formula	case	method	remark	min. E_seg, E(most stable segregation site) − E(most stable site in bulk Cu) [eV]
Ru-decorated Σ3(111)/[1-10] coherent twin GB in fcc-Cu	1.51 solute atoms/nm²	r2SCAN	this method missed its lab check; the solute's site lies off the boundary plane	0.05